compound; symmetry; functional; shear modulus (Hill average) [GPa]; Young's modulus (Hill average) [GPa]; elastic constant C11 [GPa]; elastic constant C12 [GPa]; elastic constant C44 [GPa]; Poisson's ratio (Hill average)
YGaCl6; Fm-3m; SevenNet-0 (machine-learned potential); 17.65; 45.43; 79.20; 13.78; 11.37; 0.287